Task: estimate the ωB97M-V//ωB97X-D3(BJ) result for gaseous SbH2(OtBu) (name: (tert-butoxo)dihydridoantimony).
Answer: O 2p weight in the hole orbital created by vertical ionization 32 %, Sb 5p weight in the hole orbital created by vertical ionization 32 %, H 1s weight in the hole orbital created by vertical ionization 15 %, Sb 5s weight in the hole orbital created by vertical ionization 10 %, C 2p weight in the hole orbital created by vertical ionization 9 % and root-mean-square radius of the orbital emptied on vertical ionisation 2.0 Å